{"formula": "Xe + Lu system (two neutral atoms in free space)", "case": "lowest state found, referenced to the free atoms", "xc": "scalar-relativistic ωB97M-V", "remark": "not checked against measurements", "interatomic potential at 0.4 Å [eV]": 8304.6, "interatomic potential at 0.45 Å [eV]": 5712.6, "interatomic potential at 0.5 Å [eV]": 4059.9, "interatomic potential at 0.6 Å [eV]": 2206.2, "interatomic potential at 0.7 Å [eV]": 1259.3, "interatomic potential at 0.8 Å [eV]": 746.4}
{"formula": "Be + W system (two neutral atoms in free space)", "case": "lowest state found, referenced to the free atoms", "xc": "scalar-relativistic Hartree-Fock", "remark": "not checked against measurements; lacks spin-orbit coupling, which matters here", "interatomic potential at 1.3 Å [eV]": 12.91, "interatomic potential at 1.4 Å [eV]": 9.395, "interatomic potential at 1.5 Å [eV]": 6.983, "interatomic potential at 1.6 Å [eV]": 5.053, "interatomic potential at 1.8 Å [eV]": 2.173, "interatomic potential at 2 Å [eV]": 0.640}
{"formula": "Ni + Br system (two neutral atoms in free space)", "case": "lowest state found, referenced to the free atoms", "xc": "scalar-relativistic PBE0", "remark": "not checked against measurements", "interatomic potential at 0.25 Å [eV]": 10012.8, "interatomic potential at 0.3 Å [eV]": 6616.9, "interatomic potential at 0.35 Å [eV]": 4380.4, "interatomic potential at 0.4 Å [eV]": 2994.1, "interatomic potential at 0.45 Å [eV]": 2131.4, "interatomic potential at 0.5 Å [eV]": 1561.7}
{"formula": "Rb + Tl system (two neutral atoms in free space)", "case": "lowest state found, referenced to the free atoms", "xc": "scalar-relativistic MP2", "remark": "not checked against measurements; lacks spin-orbit coupling, which matters here", "interatomic potential at 1.8 Å [eV]": 13.82, "interatomic potential at 2 Å [eV]": 7.134, "interatomic potential at 2.2 Å [eV]": 3.618, "interatomic potential at 2.4 Å [eV]": 1.741, "interatomic potential at 2.6 Å [eV]": 0.762, "interatomic potential at 2.8 Å [eV]": 0.287}
{"formula": "Rb + Re system (two neutral atoms in free space)", "case": "lowest state found, referenced to the free atoms", "xc": "scalar-relativistic PBE0", "remark": "not checked against measurements; lacks spin-orbit coupling, which matters here", "interatomic potential at 1.8 Å [eV]": 7.971, "interatomic potential at 2 Å [eV]": 3.912, "interatomic potential at 2.2 Å [eV]": 2.018, "interatomic potential at 2.4 Å [eV]": 0.948, "interatomic potential at 2.6 Å [eV]": 0.325, "interatomic potential at 2.8 Å [eV]": -0.024}
{"formula": "an isolated pair of neutral N and As atoms", "case": "lowest electronic state found, relative to the separate atoms", "xc": "scalar-relativistic Hartree-Fock", "remark": "not checked against measurements", "interatomic potential at 0.125 Å [eV]": 10923.9, "interatomic potential at 0.15 Å [eV]": 7861.2, "interatomic potential at 0.2 Å [eV]": 4480.6, "interatomic potential at 0.25 Å [eV]": 2836.6, "interatomic potential at 0.3 Å [eV]": 1936.4, "interatomic potential at 0.35 Å [eV]": 1330.7}
{"formula": "Rh + Xe system (two neutral atoms in free space)", "case": "lowest state found, referenced to the free atoms", "xc": "scalar-relativistic ωB97M-V", "remark": "not checked against measurements", "interatomic potential at 0.35 Å [eV]": 9052.0, "interatomic potential at 0.4 Å [eV]": 6265.5, "interatomic potential at 0.45 Å [eV]": 4536.9, "interatomic potential at 0.5 Å [eV]": 3372.6, "interatomic potential at 0.6 Å [eV]": 1919.3, "interatomic potential at 0.7 Å [eV]": 1111.7}
{"formula": "Cd + Bi system (two neutral atoms in free space)", "case": "lowest state found, referenced to the free atoms", "xc": "scalar-relativistic CCSD(T)", "remark": "not checked against measurements", "interatomic potential at 0.9 Å [eV]": 548.2, "interatomic potential at 1 Å [eV]": 351.3, "interatomic potential at 1.1 Å [eV]": 227.2}
{"formula": "an isolated pair of neutral Cl and Rh atoms", "case": "lowest electronic state found, relative to the separate atoms", "xc": "scalar-relativistic PBE0", "remark": "not checked against measurements", "interatomic potential at 2 Å [eV]": -3.023}
{"formula": "Fe + Cd system (two neutral atoms in free space)", "case": "lowest state found, referenced to the free atoms", "xc": "scalar-relativistic PBE0", "remark": "not checked against measurements", "interatomic potential at 0.7 Å [eV]": 585.6, "interatomic potential at 0.8 Å [eV]": 348.9, "interatomic potential at 0.9 Å [eV]": 219.6, "interatomic potential at 1 Å [eV]": 142.8, "interatomic potential at 1.1 Å [eV]": 93.68, "interatomic potential at 1.2 Å [eV]": 62.25}
{"formula": "Xe + Au system (two neutral atoms in free space)", "case": "lowest state found, referenced to the free atoms", "xc": "scalar-relativistic ωB97M-V", "remark": "not checked against measurements", "interatomic potential at 1.5 Å [eV]": 41.45, "interatomic potential at 1.6 Å [eV]": 27.38, "interatomic potential at 1.8 Å [eV]": 11.82, "interatomic potential at 2 Å [eV]": 4.951, "interatomic potential at 2.2 Å [eV]": 1.987, "interatomic potential at 2.4 Å [eV]": 0.753}
{"formula": "Rb + Sr system (two neutral atoms in free space)", "case": "lowest state found, referenced to the free atoms", "xc": "scalar-relativistic ωB97M-V", "remark": "not checked against measurements", "interatomic potential at 2.2 Å [eV]": 5.371, "interatomic potential at 2.4 Å [eV]": 3.467, "interatomic potential at 2.6 Å [eV]": 2.410, "interatomic potential at 2.8 Å [eV]": 1.772, "interatomic potential at 3 Å [eV]": 1.212, "interatomic potential at 3.25 Å [eV]": 0.691}
{"formula": "Se + Lu system (two neutral atoms in free space)", "case": "lowest state found, referenced to the free atoms", "xc": "scalar-relativistic CCSD(T)", "remark": "not checked against measurements", "interatomic potential at 1.1 Å [eV]": 122.4, "interatomic potential at 1.2 Å [eV]": 78.85, "interatomic potential at 1.4 Å [eV]": 33.41, "interatomic potential at 1.5 Å [eV]": 21.23, "interatomic potential at 1.6 Å [eV]": 12.79, "interatomic potential at 1.8 Å [eV]": 2.649}
{"formula": "an isolated pair of neutral Kr and Rb atoms", "case": "lowest electronic state found, relative to the separate atoms", "xc": "scalar-relativistic MP2", "remark": "not checked against measurements", "interatomic potential at 0.7 Å [eV]": 677.0, "interatomic potential at 0.8 Å [eV]": 425.9, "interatomic potential at 0.9 Å [eV]": 283.6, "interatomic potential at 1 Å [eV]": 194.5, "interatomic potential at 1.1 Å [eV]": 135.4, "interatomic potential at 1.2 Å [eV]": 96.17}
{"formula": "an isolated pair of neutral Na and I atoms", "case": "lowest electronic state found, relative to the separate atoms", "xc": "scalar-relativistic CCSD(T)", "remark": "not checked against measurements", "interatomic potential at 1.2 Å [eV]": 43.54, "interatomic potential at 1.3 Å [eV]": 29.81, "interatomic potential at 1.4 Å [eV]": 20.65, "interatomic potential at 1.5 Å [eV]": 14.21, "interatomic potential at 1.6 Å [eV]": 9.461, "interatomic potential at 1.8 Å [eV]": 3.205}
{"formula": "an isolated pair of neutral Ar and Cs atoms", "case": "lowest electronic state found, relative to the separate atoms", "xc": "scalar-relativistic Hartree-Fock", "remark": "not checked against measurements", "interatomic potential at 0.25 Å [eV]": 10165.3, "interatomic potential at 0.3 Å [eV]": 6668.7, "interatomic potential at 0.35 Å [eV]": 4501.2, "interatomic potential at 0.4 Å [eV]": 3170.4, "interatomic potential at 0.45 Å [eV]": 2317.7, "interatomic potential at 0.5 Å [eV]": 1745.0}